Simulation summary

The reaction O-H* + MoO2Cl2 → O-MoO2Cl* + HCl at a full inhibitor layer of aniline (bound by aniline + OH* → C6H6N* + H2O; 3.6 per nm²) on native oxide of Co metal (wurtzite CoO(0001) model, 5.7 bridging OH groups per nm²) (surface cell area 1.40 nm²) was studied in r²SCAN+rVV10, where its interatomic distance between the reacting hydrogen and chlorine atoms at the transition state equals 1.37 angstrom, its shorter active Mo-O distance in the transition state equals 1.85 angstrom, its TS Mo···O distance, longer reacting contact equals 2.24 angstrom, its interatomic distance between the reacting oxygen and hydrogen atoms at the transition state equals 1.56 angstrom and its interatomic distance between the reacting molybdenum and chlorine atoms at the transition state equals 2.97 angstrom.
The reaction O-H* + MoCl5 → O-MoCl4* + HCl at a full inhibitor layer of (dimethylamino)dimethyl(3,3,3-trifluoropropyl)silane (bound by SiMe2(C2H4CF3)(NMe2) + H* → SiC5H10F3* + C2H7N; 1.8 per nm²) on amorphous Al2O3 with 7.2 OH per nm² (1.11 nm² cell) was studied in r²SCAN+rVV10 (remark: an unconfirmed saddle; one patch of a glass that a learned potential made; the slab has a lower form), where its interatomic distance between the reacting hydrogen and chlorine atoms at the transition state equals 1.52 angstrom, its interatomic distance between the reacting molybdenum and oxygen atoms at the transition state equals 1.93 angstrom, its interatomic distance between the reacting oxygen and hydrogen atoms at the transition state equals 1.25 angstrom and its interatomic distance between the reacting molybdenum and chlorine atoms at the transition state equals 2.68 angstrom.
The reaction O-H* + HfCl4 → O-HfCl3* + HCl at a full inhibitor layer of (dimethylamino)dimethyl(3,3,3-trifluoropropyl)silane (bound by SiMe2(C2H4CF3)(NMe2) + H* → SiC5H10F3* + C2H7N; 2.1 per nm²) on amorphous SiO2 film surface with an areal OH density of 4.1/nm² (surface cell area 1.45 nm²) was studied in r²SCAN+rVV10 (remark: one patch of a glass that a learned potential made; the slab has a lower form), where its interatomic distance between the reacting hydrogen and chlorine atoms at the transition state equals 1.37 angstrom, its interatomic distance between the reacting hafnium and oxygen atoms at the transition state equals 2.05 angstrom, its interatomic distance between the reacting oxygen and hydrogen atoms at the transition state equals 1.57 angstrom and its interatomic distance between the reacting hafnium and chlorine atoms at the transition state equals 2.71 angstrom.
The reaction [C4H9O3P]H* + HfCl4 → [C4H9O3P]HfCl3* + HCl at a full inhibitor layer of butylphosphonic acid (bound by BuPO3H2 + OH* → PC4H10O3* + H2O; 1.4 per nm²) on amorphous WO3 with an OH density of 4.1 nm⁻², as a model of native W oxide (surface cell area 1.46 nm²) was studied in r²SCAN+rVV10 (remark: an unconfirmed saddle; one patch of a glass that a learned potential made), where its interatomic distance between the reacting hydrogen and chlorine atoms at the transition state equals 1.48 angstrom, its interatomic distance between the reacting hafnium and oxygen atoms at the transition state equals 2.29 angstrom, its interatomic distance between the reacting oxygen and hydrogen atoms at the transition state equals 1.32 angstrom and its interatomic distance between the reacting hafnium and chlorine atoms at the transition state equals 2.58 angstrom.
The reaction O-H* + HfCl4 → O-HfCl3* + HCl at a full inhibitor layer of aniline (bound by aniline + OH* → C6H6N* + H2O; 4.6 per nm²), less one molecule per cell, on m-HfO2(-111) with surface hydroxyls present as bridging OH (2.3 nm⁻²) and terminal OH (2.3 nm⁻²) (surface cell area 1.31 nm²) was studied in r²SCAN+rVV10, where its interatomic distance between the reacting hydrogen and chlorine atoms at the transition state equals 1.33 angstrom, its shorter active Hf-O distance in the transition state equals 2.12 angstrom, its TS Hf···O distance, longer reacting contact equals 2.15 angstrom, its interatomic distance between the reacting oxygen and hydrogen atoms at the transition state equals 1.77 angstrom and its interatomic distance between the reacting hafnium and chlorine atoms at the transition state equals 2.68 angstrom.